* copper mercury indium telluride CuHgInTe3 (#8): HISS computed smallest direct gap 0.839 eV
* indium gallium phosphide In2Ga3P5 (#119), (100) facet, 5.9 Å thick film: optB88-vdW computed smallest direct gap 0.817 eV; vs expt.: Ga0.6In0.4P (alloy, F-43m): optical gap = 1.85 eV (approximate, 3.5-4 nm film made by ion implantation on GaP(111), optical absorption)